First-principles data

r2SCAN+rVV10 predicts that C15H15BrO3 (space group P2_1, #4) has a distance to the next valence band of 0.00 eV.

r2SCAN+rVV10 predicts that HgIBr (space group Cmc21) has a distance to the next valence band of 0.00 eV.

r2SCAN gives strontium niobium oxynitride (space group P4mm, #99) a distance to the next valence band of 0.71 eV.

r2SCAN+rVV10 gives Sr2BiGaTe5 (space group Cmc2_1, #36) a distance to the next valence band of 0.21 eV.

r2SCAN gives RbGaH2 (space group Pnma, #62) a distance to the next valence band of 0.03 eV.

r2SCAN+rVV10 predicts that titanium disulfide (space group P6_3/mmc, #194) has a distance to the next valence band of 0.00 eV.

r2SCAN predicts that KBi(SO4)Cl2 (space group P2_12_12_1, #19) has a distance to the next valence band of 0.00 eV.

r2SCAN predicts that YCuZrS4 (space group Imma) has a distance to the next valence band of 0.05 eV.

r2SCAN+rVV10 gives Hg2SbF5 (space group P1, #1) a distance to the next valence band of 1.04 eV.

r2SCAN gives Y2HfSe5 (space group Pnma, #62) a distance to the next valence band of 0.10 eV.

r2SCAN+rVV10 gives SrGaBrCl2 (space group P21/m) a distance to the next valence band of 0.39 eV.

r2SCAN predicts that BaCaSn2O6 (space group Pmn21) has a distance to the next valence band of 0.00 eV.

r2SCAN+rVV10 predicts that CaCeAc2P4 (space group P2/m) has a distance to the next valence band of 0.00 eV.

r2SCAN+rVV10 gives ZrSnCl6 (space group P-31c, #163) a distance to the next valence band of 0.00 eV.

r2SCAN predicts that Sc4OsCl4 (space group C2/c, #15) has a distance to the next valence band of 0.02 eV.

r2SCAN+rVV10 gives CsPaPo3 (space group Pm-3m) a distance to the next valence band of 0.00 eV.

r2SCAN+rVV10 gives RaDyAgS3 (space group C2/m, #12) a distance to the next valence band of 0.43 eV.

r2SCAN predicts that cordierite (Mg2Al4Si5O18) has a distance to the next valence band of 0.01 eV.

r2SCAN+rVV10 predicts that Ca6Sn2NCl (space group Fm-3m, #225) has a distance to the next valence band of 0.00 eV.

r2SCAN predicts that K2Pd(SCN)4 (space group P2_1/c, #14) has a distance to the next valence band of 0.00 eV.

r2SCAN+rVV10 predicts that C6H16Cl2GeP2 (space group C2/c, #15) has a distance to the next valence band of 0.00 eV.

r2SCAN+rVV10 gives C6HCl6N (space group Pbcm) a distance to the next valence band of 0.00 eV.

r2SCAN+rVV10 gives InTe (space group R-3m) a distance to the next valence band of 0.99 eV.

r2SCAN+rVV10 gives TlTmIn2Cl6 (space group R-3, #148) a distance to the next valence band of 0.16 eV.